tetragonal Hf<sub>3</sub>MnIr<sub>2</sub> (110) in P4/mmm, t<sub>film</sub> = 4.6 Å by HSE06 => electron work function 4.16 eV
orthorhombic Nb<sub>3</sub>WMo<sub>2</sub> (001) in Imma, t<sub>film</sub> = 13.6 Å by PBEsol => electron work function 4.65 eV
orthorhombic CaMnOS (100) in Cmc2<sub>1</sub>, t<sub>film</sub> = 3.7 Å by r2SCAN (remark: not the ground state) => net magnetic moment μ 1.25 μB/atom
NbCr2S6 in C2/m by HSE06 => theoretical E<sub>gap</sub> 0.00 eV
Ta2O5 in Pmmn, As substituting for O (site 1 of 3), 5% As by r2SCAN => total magnetization of the cell 1 μ_B, maximum site-projected spin moment 0.453 μ_B
cubic KTaO<sub>3</sub> by PBEsol => D<sub>calc</sub> 7.006 g/cm^3, mean distance to the closest neighbouring atom 2.160 Å, a-axis lattice constant 3.990 Å, average nearest-neighbor distance around K (CN = 6) 2.821 Å; vs measured: density 7.022 g/cm³ (cubic perovskite, calculated from crystal structure), a = 3.989 Å (perovskite, cubic, 298 K)
B82-Zr2Al in P63/mmc by r2SCAN => volume per atom 20.6 Å3/atom
rhombohedral ordered Mg<sub>1.5</sub>Zn<sub>0.5</sub>GeO<sub>4</sub> in R-3m by PBEsol => average electronic part of the relative permittivity 3.683, isotropically averaged refractive index n(λ → ∞) 1.919, refractive index difference n<sub>e</sub> − n<sub>o</sub> -0.041
Ti2NbVPt12 in I4/mmm by PBEsol => enthalpy of formation -0.70 eV per atom
YZnPS, arsenic substitutional on sulfur in a sheet, 1 out of 8 by PBEsol (remark: doubtful) => electron work function 6.23 eV
tetragonal Nb<sub>2</sub>TiMoC<sub>4</sub> (100) in I-4m2, t<sub>film</sub> = 8.8 Å by PBEsol => surface energy 1.62 J m⁻²
tetragonal La<sub>2</sub>IrRh<sub>3</sub>Ga<sub>4</sub> in P-4m2, neutral nitrogen interstitial defect, 30 atoms/cell by r2SCAN => maximum atomic displacement in the host lattice 0.334 Å
zinc-blende Si<sub>0.5</sub>Ge<sub>0.5</sub>, hydrogen substitutional on germanium, 1 out of 27 by MACE-MPA-0 (machine-learned potential) => ΔE<sub>sub</sub> 2.08 eV
tetragonal Ba<sub>3</sub>ZnN<sub>2</sub>O (110) in P4/mmm, t<sub>film</sub> = 5.7 Å by HSE06 => E<sub>vac</sub> − E<sub>VBM</sub> 2.56 eV
orthorhombic BaCuGa<sub>2</sub> (001) in Cmcm, t<sub>film</sub> = 10.6 Å by PBEsol => N(E) within ~0.2 eV of E<sub>F</sub> 0.592 states/eV per atom
monoclinic ordered In<sub>0.25</sub>Al<sub>0.75</sub>BAs<sub>2</sub> in Cm, antimony substitutional on arsenic (site 6 of 8), 1 out of 24 by PET-MAD-S 1.6 (machine-learned potential) => ΔE<sub>sub</sub> 0.22 eV